Calculated properties

formula & space group & case & functional & remark & result & measured \\
\hline
VF2Cl2 & P2/c & at 1.5 GPa & r²SCAN+D3(BJ) & - & cell volume per atom 18 Å³ per atom & - \\
GaAl4P4Sb & R3m & - & r2SCAN & - & a-axis lattice constant 3.963 Å; c-axis length 48.75 Å; density 3.181 g/cm³; average distance from each atom to its closest neighbor 2.393 Å & - \\
MgSn$_5$ & P$\bar{6}$2m & +1.5% uniaxial strain along [0001] & PET-MAD-S 1.6 (machine-learned potential) & - & wavenumber of the lowest-lying optical phonon at the Brillouin zone centre (negative if imaginary) -33.52 cm-1 & - \\
Ti$_4$RhIn & P4/mmm & - & r²SCAN+D3(BJ) & - & cell volume per atom 17 Å³ per atom & - \\
ordered Mg$_{0.8}$Hg$_{0.2}$O & C2/m & - & r2SCAN & without LO-TO splitting & highest optical phonon frequency at Γ 587 cm-1 & - \\
BeNa2SnS4 & I-4 & - & optB88-vdW & - & cell volume per atom 23 Å³ per atom & - \\
Na$_3$HF$_2$ & P$\bar{3}$m1 & - & LDA & - & elastic tensor component C$_{33}$ 83.57 GPa; elastic tensor component C$_{44}$ 33.59 GPa; ν (Hill average) 0.227; isotropic aggregate V$_P$ 5.917 km s⁻¹; polycrystalline transverse sound velocity 3.515 km s⁻¹; θ$_D$ from elastic constants 508.8 K & - \\
ZrZn5 & Cmmm & - & LDA & - & electronic density of states near the Fermi level (within about 0.2 eV) 0.382 states/eV per atom & - \\
Ca3Mg2Cu2As4 & P-3m1 & - & PBEsol & - & wavenumber of the lowest-lying optical phonon at the Brillouin zone centre (negative if imaginary) 64.99 cm-1 & - \\
Sr$_3$SnO$_4$ & Amm2 & - & vdW-DF2 & - & calculated E$_g$ 1.9 eV & - \\
Zr$_2$GeC & R3m & on the lattice of Ti2GeC & PBEsol & without LO-TO splitting & highest optical phonon frequency at Γ 713 cm-1 & - \\
CaZn$_5$S$_4$Se$_2$ & P3m1 & - & r2SCAN & - & electron effective mass m* 0.20 m_e & - \\
W2Rh & Fd-3m & - & LDA & - & electronic density of states near the Fermi level (within about 0.2 eV) 0.712 states/eV per atom & - \\
rutile MgF$_2$ & - & - & PBEsol & - & bulk modulus B 102 GPa & bulk modulus 101 GPa (TiO2 type) \\
La$_2$ScSnN & P4/mmm & - & AM05 & doubtful: the average over energy may be far from the value at the Fermi level itself, and can even change the other way & electronic density of states near the Fermi level (within about 0.2 eV) 0.891 states/eV per atom & - \\
BiRhF$_6$ & R$\bar{3}$ & - & PBEsol & without LO-TO splitting & highest optical phonon frequency at Γ 553 cm-1 & - \\
ordered Ga$_{0.5}$Al$_{0.5}$N & P4/mmm & -1% biaxial strain in the (100) plane & rMS-RPBEl & - & E(ε) − E(0) 2.572 meV per atom; average of the two in-plane principal stresses (tension taken as positive) -6.271 GPa & - \\
Hf2O & Pnnm & - & HSE12s & - & electronic density of states near the Fermi level (within about 0.2 eV) 0.199 states/eV per atom & - \\
Na$_2$In$_3$BrCl$_4$ & C2/m & - & PET-MAD-S 1.6 (machine-learned potential) & - & largest normal-mode wavenumber at the simulation cell's Brillouin-zone center 188.4 cm-1; energy of mixing ΔE$_{mix}$ (reference states: Na$_2$In$_3$Br$_5$ and Na$_2$In$_3$Cl$_5$, both in space group C2/m) -0.748 meV per atom & - \\
ZrVInC & P-3m1 & - & r2SCAN & - & cell volume per atom 16 Å³ per atom & - \\
CuRh$_3$ & I4/mmm & - & HISS & - & bulk modulus B 254 GPa & - \\
ScInZr$_2$C$_4$ & Cmmm & - & PBEsol & - & cell volume per atom 13 Å³ per atom & - \\
TiSi$_3$C$_4$ & P$\bar{4}$m2 & - & r2SCAN & - & wavenumber of the lowest-lying optical phonon at the Brillouin zone centre (negative if imaginary) 188.8 cm-1; average lattice thermal conductivity at 300 K 133.0 W/(m K); lattice thermal conductivity κ$_L$ along c at 300 K 68.69 W/(m K) & - \\
CaLaTeSe & R3m & - & r2SCAN & - & (ρλ)_ab 20.43 10⁻¹⁶ Ω m²; ρλ figure of merit for c-axis transport 29.50 10⁻¹⁶ Ω m² & - \\